sublimation 1/2 Mg2(C8H11N2)2(tBu)2(s) → MgC12H20N2(g) (C8H11N2 has SMILES CC(C)N=Cc1ccc[n-]1), crystalline molecular solid, P-1 symmetry, primitive-cell Z = 1 | rev-vdW-DF2 (remark: this method missed its lab check on differences between like compounds) | zero-point energy change on sublimation: -3.6 kJ/mol
Ta on Ni's site in amorphous Ni55W45, mean over sites | RPBE on r2SCAN geometries (remark: not checked against measurements; a learned potential made the glass) | energy of substitution with Ta and Ni chemical potentials taken from the bulk elements: 0.31 eV
a-HfO2 (6.7 OH/nm²), surface Hf atom (bonded to 6 O, and to F of the adsorbate; 3.3 Å below the adsorbate-free surface's top heavy atom) beside intact adsorbed SiMe3F, areal coverage of 0.84 per square nanometer | PBEsol ΔSCF on r2SCAN+rVV10 geometries (remark: its lab check passed, but had no case like this; one small patch, and a learned potential made the glass; less sure for a transition metal in a compound) | Hf 4f7/2 relative binding energy (substrate line set to zero): 0.30 eV
monoclinic ZrO2(001) hydroxylated to 7.5 bridged OH groups/nm², Al atom (in C4H10AlO; bonded to O and C, and to 3 O of the surface) of the adsorbed product of the step O-H* + AlMe2(OiPr) → O-AlMe(OiPr)* + CH4, areal coverage of 0.93 per square nanometer | PBEsol ΔSCF on r2SCAN+rVV10 geometries (remark: its lab check passed, but had no case like this; its calibration, in a metal, may not carry over; the product may have lower forms) | binding energy Eb of the aluminum 2p3/2 level with respect to the vacuum level of the surface without adsorbates (calibrated to one measured line): 78.17 eV
elementary step PtF6* → PtF5* + F* on the H-precovered (2.5 per nm²) Si-terminated PtSi(011) surface, axes b < a < c, slab cell with a surface area of 1.58 nm² | r2SCAN+rVV10//rev-vdW-DF2 (remark: the same calculation in rev-vdW-DF2 missed its lab check on clean surfaces' barriers; it may split as it lands; further bonds break past the saddle) | activation energy (Ea) relative to the adsorbed reactant state: 0.10 eV
zinc-blende GaAs (space group F-43m), interstitial Fe, charge +1, spin 3/2, about C3v symmetry, nucleus: As with 4 Ga at 2.47 to 2.53 Å and 1 Fe at 2.78 Å, 2.78 Å from the atom with the most spin, mean of 3 alike | PBEsol on HSE06 geometries (remark: the isotropic part lacks core polarization; in a test radical the isotropic part was over 25% off the all-electron value) | isotropic part of the ⁷⁵As hyperfine interaction: 31.9 MHz | ⁷⁵As anisotropic hyperfine constant b (A∥ = a + 2b): 2.25 MHz
H-passivated InN(0001), reaction H2O(g) + H* → OH* + H2(g) (exchange with a surface group; the molecule's H atom bonds to the surface group's H atom, and the rest of the molecule stays on the surface) at a surface In atom, 0.75 ML H coverage, 1.30 nm² surface cell | transition-state theory on r2SCAN+rVV10 (remark: not checked against measurements) | log10 of the rate constant in s⁻¹ from the adsorbed state at 400 °C: 8.3 | log10 of the rate constant in s⁻¹ from the adsorbed state at 550 °C: 9.2 | log10 of the rate constant in s⁻¹ from the adsorbed state at 700 °C: 9.8
La substituting for Si in a stack of amorphous SiO2 sandwiched between TaN(001) electrodes, with 4.0 nm⁻² of excess O, in a-SiO2, 9.6 Å from the outermost atomic plane of the electrode at interface 1, coordinated by 4 O, 8.0×10¹³ cm⁻² | r²SCAN (remark: one site in one model; the defect moves or rebonds away from this site; a lone defect's would differ; not checked against measurements) | formation energy at the electrode's Fermi level (against double hcp La and Si): -0.89 eV
rutile GeO2 (P42/mnm) doped with W on 2.08% of the Ge sites (7.5×10²⁰ cm⁻³), neutral dopant array, unrelaxed cell (undoped r2SCAN lattice), site symmetry mmm, SOC off | LAK on r2SCAN geometries (remark: not checked against measurements; another form is close in energy, and other methods may prefer it) | calculated centroid of the lowest majority-spin in-gap impurity band above the VBM: 1.69 eV | calculated EIB,bottom − EV for the lowest majority-spin impurity band in the gap: 1.69 eV | calculated top of the lowest majority-spin impurity band in the gap above the valence band edge: 1.70 eV | filling fraction of the lowest in-gap impurity band in the majority spin channel: 100 % | W contribution to the lowest impurity band within the band gap, majority-spin channel: 78 % | share on W's neighbours of the lowest majority-spin impurity band in the gap: 7 %
alpha-Al2O3 (space group R-3c), Si–Hf defect pair (Si_Al–Hf_Al), lowest-energy structure taken separately for each charge | DD-r2SCAN (remark: not checked against measurements) | P_min (q = 0), lowest principal value of the elastic dipole tensor Pij (P > 0 for expansion): 23.8 eV | median of the three elastic dipole tensor eigenvalues for the defect with charge 0 (positive when the crystal tends to expand): 30.9 eV | P1 in the 0 charge state (elastic dipole principal values ordered P1 ≥ P2 ≥ P3, positive for dilatation of the crystal): 30.9 eV
BeO (space group P6_3mc), wurtzite phase, under uniaxial tensile stress in the [2-1-10] direction | PBEsol (remark: not checked against measurements; in r2SCAN an instability sets in before the peak) | engineering strain corresponding to the ideal tensile strength: 27.5 %
amorphous Si2N2O with 1.7 NH2, 3.4 OH and 3.4 NH per nm², etch step (*O)2Si(OH)2 + H2O(g) → (*O)Si(OH)3 + *OH (H2O breaking the Si-O back bond; once the site has reacted with 1 H2O), at the Si that starts bonded to O at 1.60, O at 1.63, O at 1.63 and O at 1.63 Å, whose 1.60 Å bond breaks, 1.18 nm² cell | HSE06-D3(BJ)//r2SCAN+rVV10 (remark: r2SCAN+rVV10 missed its lab check on barriers; its edge-sharing tetrahedra may be unusually reactive; one patch of a glass that a learned potential made; one site of one small amorphous model; the surface is metastable, as it has a lower form) | forward barrier from the adsorbed state: 1.64 eV | TS energy relative to isolated reactants: 0.88 eV | reverse activation energy: 1.53 eV
CH3CH2CHCH2 adsorbate on Ir(100) | r2SCAN+rVV10//rev-vdW-DF2 (remark: the same calculation in rev-vdW-DF2 missed its lab check on binding energies) | G_ads (harmonic), 10 Pa, 200 °C: -0.76 eV | G_ads (harmonic), 10 Pa, 300 °C: -0.48 eV | G_ads (harmonic), 10 Pa, 400 °C: -0.21 eV
amorphous In-Ga-Zn oxide (In:Ga:Zn = 3:1:2), Zn atom (bonded to 5 O; 3.28 Å from the defect) at an O vacancy (charge +2; the missing O was bonded to 2 In and 1 Zn; nearest metals Zn at 2.2 Å, In at 2.6 Å, In at 2.6 Å, Zn at 2.9 Å and In at 3.1 Å) | r²SCAN (remark: not checked against measurements; a learned potential made the glass; without the cell's charged background, about 0.2 eV higher per unit of positive charge; with the core hole its sign may differ) | Zn 1s binding energy shift in the initial-state approximation, relative to the Zn mean in the pristine film: -0.11 eV | defect-induced initial-state shift in the Zn 1s binding energy of the same atom: 0.24 eV
bare Co(0001) slab, surface Co atom (bonded to 9 Co, and to Co of the adsorbate; 0.1 Å below the adsorbate-free surface's top heavy atom; one of 2 alike) beside intact adsorbed CoCp2, areal coverage of 1.19 per square nanometer | PBEsol ΔSCF on r2SCAN+rVV10 geometries (remark: its lab check passed, but had no case like this; partly dissociated, with a bond stretched by over 18%; its calibration, in a metal, may not carry over; at best metastable, as a reacted form is lower; about the mean of a spin-split line) | Co 2p3/2 BE (vs. EF, one-point calibration to experiment): 778.37 eV
ordered GeSe0.75S0.25 (space group P-1), interstitial Si atom, ordered alloy, at the chemical-potential limit that minimizes the defect formation energy, μ_Si = -1.06 eV referenced to the element | r2SCAN+rVV10 with HSE06 band edges (remark: a lower state may be missing; not converged with the cell's size; not checked against measurements) | defect formation energy of the +3 charge state for EF at the valence band edge: 2.12 eV
single WS2 sheet, one impact of a neutral 5 eV H atom, at normal incidence, lateral offsets 0.49 Å from S at the top and 1.42 Å from W 1.6 Å down from the top, surface at 0 K, at F_max on the projectile | RPBE on r2SCAN geometries (remark: not checked against measurements; one trajectory, not a mean) | E_pot relative to the resting slab plus the isolated projectile: 3.75 eV
Au on Si's site near the interface of pseudomorphic Si0.75Ge0.25 on Si(001), 2.1 Å into the Si0.75Ge0.25 from interface 1, at a site bonded to 4 Si | HISS (remark: one site in one model) | Hubbard U of the defect level, U_eff, with q = 0 as the middle charge state: 0.35 eV | Hubbard U of the defect level, U_eff, with q = -1 as the middle charge state: 0.62 eV
SrTiO3 with an amorphous structure, reaction Sr-O + NH3 → Sr-NH2 + H-O of one molecule with one Sr-O bond, at one 2.54 Å bond picked for a low transition state, with the attacked Sr bonded to 6 O, and the leaving O to 1 Ti and 3 Sr at angles of 98°, 109° and 133° to the bond, in the product | r2SCAN+rVV10 (remark: a learned potential made the glass; other bonds change too; the attacked bond doesn't fully break) | Sr–O distance (attacked atom to leaving atom): 2.70 Å | Sr–N distance (attacked atom to the molecule's N): 2.74 Å | separation between the incoming molecule's N and the transferred H: 1.73 Å | distance between the leaving O and the transferred H: 1.01 Å
O/ZrN(100) with 4.8 O atoms nm⁻² adsorbed on the originally clean surface, 0.84 nm² slab cell | r2SCAN+rVV10 (remark: a rebuilt layer, which a real surface needn't reach) | ⟨q_Bader⟩, added O, CN_Zr = 2: -1.26 e | d(O-Zr), mean for added O bonded to 2 Zr: 1.956 Å
the reaction SiHCl3* → SiCl3* + H* on Si-terminated tetragonal WSi2(112) precovered with 12.9 O per nm², 1.24 nm² cell | RPBE//rev-vdW-DF2 (remark: the surface itself rearranges; may include a further rebuilding of the surface) | reverse reaction barrier with respect to separately adsorbed products: 1.56 eV | apparent activation barrier, referenced to the gas-phase reactant: 1.82 eV | TS energy shift, covered minus clean surface, gas-referenced: 0.96 eV
elementary step Pt(CH3)2(CO)2* + O* → Pt(CH2)(CH3)(CO)2* + OH* on Pt(111) | harmonic transition-state theory on RPBE//rev-vdW-DF2 (remark: a bond is so stretched that an adsorbate may be little more than its pieces; a ligand is bound by another atom than usual) | log10(k_rev/s⁻¹) at 300 °C, per site at unit coverages: -2.2
MgO, Mg-site Hg, spin magnetic moments of 2 and 1 μB in charge states +2 and +1, respectively | HSE06 + one-dimensional multiphonon theory (remark: other routes probably dominate; depends on where the coupling is taken; such values missed their lab check badly, and real capture can be far faster) | direct multiphonon hole capture cross-section at room temperature, charge state +1: 5.3e-22 cm² | direct multiphonon hole capture cross-section at 150 K, charge state +1: 6.5e-23 cm² | direct multiphonon hole capture cross-section at 450 K, charge state +1: 1.5e-21 cm² | direct multiphonon hole capture coefficient at room temperature for the defect in charge state +1: 4.1e-15 cm³/s | apparent activation energy Eσ for hole capture at charge +1, from the cross-section near 300 K: 0.07 eV
NbB2 (space group P6/mmm), Nb-site Pd | r²SCAN | Pd Bader charge: -0.04 e | μ(Pd): 0 μB | trace of the relaxation volume tensor: 2.2 Å³ | nearest Pd–B separation: 2.22 Å | nearest Pd–Nb separation: 2.70 Å
gas-phase ion-pair formation e⁻ + Ge(NH2)(dmamp) → Ge(dmamp)⁺ + NH2⁻ + e⁻, dmamp: 1-dimethylamino-2-methyl-2-propoxo | ωB97M-V//ωB97X-D3(BJ) (remark: not checked against measurements) | thermodynamic threshold (T = 0 K): 7.97 eV
a-InGaO (In:Ga = 3:1), In atom (bonded to 5 O at 2.05 to 2.30 Å), undefected host, quenched structure no. 6 | HSE06 on r2SCAN geometries (remark: such values missed their lab check, which had only other elements; a learned potential made the glass; the sign means little, as η is near 1) | ¹¹⁵In C_Q: -282 MHz
aqueous [Au(CH3N5)(OH)2(H2O)]⁺, square planar, singlet, ligand bound by 1 ring N, protonated at ring N; ligand, in any protonation state: 5-aminotetrazolate | B3LYP-D4/C-PCM with 12 explicit outer waters | average Au–N(ring) bond length: 2.041 Å | mean bond length ⟨Au–OH⟩: 1.972 Å | mean gold–oxygen distance for inner-sphere water ligands: 2.041 Å | number of hydrogen bonds donated to outer-sphere water molecules: 5 | count of accepted hydrogen bonds from outer-sphere water: 2
bare W(110) slab, surface W atom (bonded to 2 H and 10 W; level with the adsorbate-free surface's top heavy atom) beside reacted H2Se (split into Se (on W) and 2 × H (on W)), areal coverage of 0.88 per square nanometer | r2SCAN on r2SCAN+rVV10 geometries (remark: other products may be lower) | initial-state Bader charge of W (no core hole): 0.23 e | Bader charge of W with the core hole (hole charge included): -0.35 e
homogeneous gas-phase protolytic reaction between Mo(NH2)3Cl2 and NH3 producing Mo(NH2)4Cl and HCl | collision-limit rate theory on CCSD(T)//ωB97X-D3(BJ) (remark: the same calculation in ωB97M-V missed its lab check on rates; no saddle was found, and the real rate may be far lower; a second search found a slower path, over a saddle) | log10 of an upper limit on the rate constant (cm³ molecule⁻¹ s⁻¹) at 100 °C in the high-pressure limit: -18.9 | log10 of an upper limit on the rate constant (cm³ molecule⁻¹ s⁻¹) at 200 °C in the high-pressure limit: -16.6 | log10 of an upper limit on the rate constant (cm³ molecule⁻¹ s⁻¹) at 300 °C in the high-pressure limit: -15.1 | log10 of an upper limit on the rate constant (cm³ molecule⁻¹ s⁻¹) at 400 °C in the high-pressure limit: -14.1
interstitial hydrogen near the Si4O5N2/Si(001) heterointerface, 1.3 Å into the Si from interface 1, bonded to 1 N at charge +1, bonded to 1 Si at charge -1, Fermi level at the VBM of Si, against H2 molecules | HSE06 (remark: one site in one model; not checked against measurements) | E^f (q = -1): 1.85 eV
ordinary-density a-SiO2 from a bond-switching model, with one extra Rh atom, averaged over the lowest-energy site in each cell | PBEsol on r2SCAN geometries (remark: not checked against measurements; the glass is a bond-switching model) | (2+/+) charge transition level above the VBM: 1.13 eV | (+/0) charge transition level above the VBM: 2.35 eV | (0/-) charge transition level above the VBM: 3.86 eV
gaseous Te(NH2)(NEt2), name: amido(diethylamido)tellurium | CCSD(T)//ωB97X-D3(BJ) (remark: not checked against measurements) | IP_vert: 7.92 eV | electron affinity E(optimized neutral) − E(optimized anion): 0.37 eV | first VDE of the corresponding monoanion: 1.52 eV